vdW-DF3-opt1 predicts that TiAl3 (titanium trialuminide) (I4/mmm) has a D(E) averaged from about 0.4 eV below to about 0.4 eV above EF of 0.388 states/eV per atom.
r²SCAN-L gives MgRh2Si (Fm-3m) a D(E) averaged from about 0.2 eV below to about 0.2 eV above EF of 0.339 states/eV per atom and an average electron speed at the Fermi level of 4.450 10⁵ m/s.
r2SCAN gives a neutral Fe vacancy (site 1 of 5) in Fe7Co (Pmmm) (32-atom cell, Co-rich) a defect formation energy of 1.88 eV.
PBEsol predicts that K substituting for Sr (8-fold site) in β-Sr2SiO4 (P21/c) (1 in 8) has a cell spin magnetic moment of 0.999 μB and a largest on-site spin moment of 0.198 μB.
rev-vdW-DF2 gives VSeSN3Cl2 (P-1) a harmonic mean of the directional hole effective masses of 2.246 m_0 and a mixing enthalpy with respect to P-1 VS2N3Cl2 and P-1 VSe2N3Cl2 of -14.94 meV per atom.
LDA gives γ-CuTi-type TiAg a D(E) averaged from about 0.4 eV below to about 0.4 eV above EF of 0.604 states/eV per atom.
mBEEF predicts that the (11-20) surface plane of ordered Cd0.6Hg0.4S0.4Te0.6 (R3m) (6.6 Å film) has a CBM depth below vacuum of 4.30 eV.
r²SCAN+SOC predicts that As incorporated on the Ge sublattice (4-fold site) in ZrCuGe2 (P4/nmm) (1 in 16) has a D(E) averaged from about 0.4 eV below to about 0.4 eV above EF of 0.320 states/eV per atom.
PBEsol predicts that a (110) film of IrCoAl2 (about 10 Å thick, with Cu for the outermost Al) has a mean distance to the closest neighbouring atom of 2.458 Å, a thickness between the outermost atoms of 8.438 Å and a distance from a substituted site to the nearest host atom in the film of 2.458 Å.
r²SCAN+rVV10 predicts that a neutral Au vacancy in MnAu2Al (P4/mmm) (32-atom cell, from the pure elements) (remark: not the ground state; doubtful: it includes the strain energy of another functional's geometry) has a defect formation energy of 1.01 eV.
r2SCAN gives a neutral In vacancy (site 2 of 2) in In2NAs (Pmc21) (32-atom cell) a D(E) averaged from about 0.4 eV below to about 0.4 eV above EF of 0.228 states/eV per atom.
PET-OMAD-S (machine-learned potential) predicts that In4GaAlN3As3 (Cm) has a ΔHf of -0.06 eV/atom.